According to r²SCAN+rVV10, a substrate-free HfO₂ film 8 cation layers thick, cut parallel to the (110) plane of the monoclinic P21/c crystal (after adsorption of 3 NH₃ per 38 Å² on each of the two surfaces) (remark: not checked against measurements) has a layer-averaged cation Bader charge (cation layer 1 from the surface, mean of top and bottom) of 2.61 e, a layer-averaged cation Bader charge (cation layer 2 from the surface, mean of top and bottom) of 2.64 e, a layer-averaged cation Bader charge (cation layer 3 from the surface, mean of top and bottom) of 2.65 e and a layer-averaged cation Bader charge (cation layer 4 from the surface, mean of top and bottom) of 2.65 e. According to r²SCAN+rVV10, a substrate-free ZrO₂ film 8 cation layers thick, cut parallel to the (-101) plane of the monoclinic P21/c crystal (clean film held at +1.5% biaxial lattice strain) (remark: not checked against measurements) has a layer-averaged cation Bader charge (cation layer 1 from the surface, mean of top and bottom) of 2.59 e, a layer-averaged cation Bader charge (cation layer 2 from the surface, mean of top and bottom) of 2.66 e, a layer-averaged cation Bader charge (cation layer 3 from the surface, mean of top and bottom) of 2.67 e and a layer-averaged cation Bader charge (cation layer 4 from the surface, mean of top and bottom) of 2.68 e.